Simulation summary

With PBEsol, we obtain for SiCO4 (P21) a mean atomic volume of 9.9 Å^3/atom.
Calculations on PbSi7C8 (P3m1) with PET-MAD-S 1.6 (machine-learned potential) yield a lowest zone-centre optic mode frequency (negative when imaginary) of 61.22 cm-1.
Calculations on PdNi intermetallic (Pmmn) (spins alternating (110) planes) with LDA (remark: doubtful) yield a density of states N(E) averaged over approximately E_F ± 0.4 eV of 1.862 states/eV per atom.
Calculations on AsTaO4 (Cmmm) with MACE-MPA-0 (machine-learned potential) yield a mean atomic volume of 12.5 Å^3/atom.
With PBEsol, we obtain for PdZnAl intermetallic (F-43m) an elastic modulus C44 of 14.05 GPa, a Poisson's ratio (Voigt–Reuss–Hill average) of 0.444, a longitudinal wave speed c_L in a polycrystal of 4.453 km s⁻¹, a speed of sound (shear waves, polycrystal) of 1.410 km s⁻¹ and a θ_D from elastic constants of 186.6 K.
Calculations on Ga4SeS3 (P3m1) (-1.6% biaxial strain in the (0001) plane) with PBE+D3(BJ) yield a calculated band gap E_g of 1.56 eV.
With LDA+SOC, we obtain for a sheet of WMoTe4 (-2.4% biaxial strain in its plane) a CBM depth below vacuum of 3.86 eV.
With PBEsol, we obtain for Y5GaN6 (P-6m2) an E_f of -1.40 eV atom⁻¹.